Calculated properties

At the r2SCAN + T-matrix and Boltzmann transport level, the point defect B_C in 4H-SiC (P63mc) (4H polytype, quasi-cubic (k) C site, charge -1, no free-carrier scattering, averaged over directions) (remark: this method missed its lab check on dopants that give free carriers; the defect's scattering is probably a little low; the change in the bonds probably reaches beyond the atoms calculated) shows a κ_L at 300 K with 1 × 10¹⁷ defects/cm³ of 429 W/mK, a κ_ph (T = 300 K, n_def = 1 × 10¹⁸ cm⁻³) of 428 W/mK, a lattice thermal conductivity κ_l (300 K, 1e19 defects/cm³) of 425 W/mK, a phonon thermal conductivity at 300 K and a defect density of 1 × 10²⁰ cm⁻³ of 398 W/mK and a κ_L at 300 K with 1 × 10²¹ defects/cm³ of 291 W/mK.